r²SCAN run on amorphous InGaZnO4 (a-InGaZnO4), In atom (neighbours O at 2.03, 2.10, 2.15, 2.40 and 2.53 Å; H at 1.92 Å; nearest metal Zn at 3.00 Å; 1.92 Å from the defect) at interstitial H (charge -1; as H on metal; nearest metals In at 1.9 Å, In at 2.0 Å, Zn at 3.3 Å, Zn at 3.3 Å and Ga at 3.3 Å) (remark: such values missed their lab check, which had only other elements; a learned potential made the glass; usually not the lowest form at this charge) finished: ¹¹⁵In C_Q = -262 MHz, asymmetry parameter of the nuclear quadrupole interaction = 0.35
r2SCAN with semicore states run on amorphous oxide with a metal composition of In:Ga:Zn = 4:2:3, In atom (bonded to 5 O at 2.01 to 2.23 Å), defect-free, melt-quenched sample 4 (remark: such values missed their lab check, which had only other elements; a learned potential made the glass) finished: ¹¹⁵In C_Q = -247 MHz
HSE06 on r2SCAN geometries run on amorphous oxide with a metal composition of In:Ga:Zn = 4:1:1, In atom (bonded to 6 O; 3.34 Å from the defect) at an O vacancy (charge +2; the missing O was bonded to 3 In and 1 Ga; nearest metals Ga at 1.6 Å, In at 2.1 Å, In at 2.5 Å, In at 2.8 Å and In at 3.3 Å) (remark: such values missed their lab check, which had only other elements; a learned potential made the glass) finished: ¹¹⁵In C_Q = -84 MHz
LAK on r2SCAN geometries run on a-In-Zn-O (cation ratio In:Zn = 2:1), In atom (bonded to 5 O; to 4 O without the defect; 2.59 Å from the defect) at interstitial H (charge +1; as a hydroxyl; nearest metals In at 2.6 Å, Zn at 2.6 Å, In at 2.7 Å, In at 3.1 Å and In at 3.2 Å) (remark: such values missed their lab check, which had only other elements; a learned potential made the glass; includes a lasting rearrangement of the glass) finished: ¹¹⁵In C_Q = -116 MHz